MnCr2SbO8 in No. 44 by r2SCAN+U => mass per unit volume 5.62 g/cc, formation energy with respect to competing phases 13 meV atom⁻¹
ordered Rb0.5Na0.5BiO2 in No. 5 by r2SCAN meta-GGA => net magnetization 0.00 μB/atom
Li2Fe5O8 in No. 1 by r2SCAN+U => largest site-resolved magnetic moment 3.67 Bohr magnetons, volume magnetization μ_0M 0.25 T, energetic preference for ferromagnetism over the lowest-lying alternative ordering -238 meV per magnetic atom
GdPt3Te4 in No. 223 by the learned potential PET-OMATPES, at its own relaxed structure and not DFT's => V (MLIP-relaxed) 25.93 Å³/atom, formation energy (MLIP relaxation, no DFT) -0.609 eV per atom, energy above hull after MLIP-only relaxation 186 meV atom⁻¹
MgVO2 in No. 166 by DFT (PBE) => largest site-resolved magnetic moment 1.81 Bohr magnetons, volume magnetization μ_0M 0.00 T, energetic preference for ferromagnetism over the lowest-lying alternative ordering -490 meV per magnetic atom
Na3Mn4AgBi4 in I4mm by r2SCAN+rVV10 => largest site-resolved magnetic moment 4.20 Bohr magnetons, volume magnetization μ_0M 0.00 T, absolute spin polarisation at the Fermi level 0.0 %, energetic preference for ferromagnetism over the lowest-lying alternative ordering -202 meV per magnetic atom
Co4NiPt in P-6, transition: Curie by PBE force theorem, mean field => Curie temperature T_C in the mean-field approximation (force theorem) 1593 K
BaPoO3 in R-3c by r2SCAN meta-GGA => formation enthalpy -1.95 eV per atom
CoSeS in No. 31 by r2SCAN meta-GGA => average volume per atom 15.9 Å³/atom
Na5YO4 in No. 18 by r2SCAN meta-GGA => average volume per atom 15.1 Å³/atom
NiCoF6 in P-1 by r2SCAN+U fit to orders, Monte Carlo => T_C (energy-mapping method) 228 K
CuMg2AlSe4 in No. 82 by r2SCANh => formation enthalpy -1.15 eV per atom
CsYZn2Po4 in No. 164 by HSE06 hybrid DFT => calculated band gap 0.48 eV
AgAsS2 in No. 9 by DFT (PBE) => mass per unit volume 4.70 g/cc, formation energy with respect to competing phases 32 meV atom⁻¹, E_coh 3.00 eV per atom; vs measured: AgAsS2 (smithite, C2/c): density 4.88 g/cm³
CuAs2O6 in P-31m by DFT (PBEsol) => formation enthalpy -1.07 eV per atom
Ru2TiSi in No. 225 by DFT (PBE) => incompressibility 246 GPa
Ba4LaSbTe4 in No. 160, start: r²SCAN by GW (G0W0 from r2SCAN) => calculated band gap 1.62 eV
TmFeNi3B4 in No. 31 by DFT (PBE) => incompressibility 219 GPa
YCrF6 in No. 148 by r2SCAN meta-GGA => formation enthalpy -3.75 eV per atom
GaTeCl in No. 58 by DFT (PBE) => mass per unit volume 3.89 g/cc, formation energy with respect to competing phases -41 meV atom⁻¹, E_coh 2.90 eV per atom; vs measured: GaTeCl (phase not stated): density 4.17 g/cm³
KAlTiO4 in No. 159 by r2SCAN meta-GGA => average volume per atom 16.3 Å³/atom
Tl2BiInO4 in No. 15 by r2SCAN meta-GGA => net magnetization 0.00 μB/atom
strontium fluoroiodide in No. 129 by r2SCAN+rVV10 => average volume per atom 26.4 Å³/atom
Sr5Mn2O9 in No. 44 by r2SCAN+U => calculated minimum direct band gap 2.94 eV
Y3Sc2Si3 in P63/mcm by DFT (PBE) => calculated band gap 0.00 eV
strontium fluoride in No. 136 by HSE06 hybrid DFT => calculated band gap 8.38 eV
Ni8B in No. 225 by r2SCAN meta-GGA => mass per unit volume 8.63 g/cc, E_coh 4.78 eV per atom, DOS at E_F 1.278 per eV per atom
Rb2Li8Be2O7 in No. 8 by DFT (PBE) => formation enthalpy -1.86 eV per atom
ordered CsSr0.5Ca0.5Cl3 in No. 225 by r2SCAN+rVV10 => formation enthalpy -2.69 eV per atom
Ta4FeP in No. 124 by r2SCAN meta-GGA => average volume per atom 15.6 Å³/atom
K3NbTe2S2 in No. 42 by r2SCAN+rVV10 => mass per unit volume 3.24 g/cc, formation energy with respect to competing phases 52 meV atom⁻¹, E_coh 3.78 eV per atom
Sb2Te3 in I-43d by r2SCAN+rVV10 => mass per unit volume 5.11 g/cc, formation energy with respect to competing phases 169 meV atom⁻¹, E_coh 2.58 eV per atom; vs measured: Sb2Te3 (R-3m): density 6.44 g/cm³ (298 K), cohesive energy 2.53 eV per atom (heats of formation)